Calculated properties

thallium cadmium chromium chloride TlCdCrCl6 (P312), (11-20) slab, d_slab = 13.0 Å
functional: r2SCAN+rVV10
largest spin moment on one atom: 2.809 μB

tantalum chromium phosphide TaCrP (P31m)
functional: HSE06
remark: doubtful: the run may have ended in a false, metastable or unconverged electronic or spin state
largest spin moment on one atom: 0.044 μB

Cr2Ga2Se3S3 (Cm)
functional: optB88-vdW
largest spin moment on one atom: 2.915 μB

A-site-ordered perovskite YMn3Al4O12, point defect Pb_Mn, on 1 of 6 sublattice sites
functional: PBEsol
remark: not the ground state
largest spin moment on one atom: 3.659 μB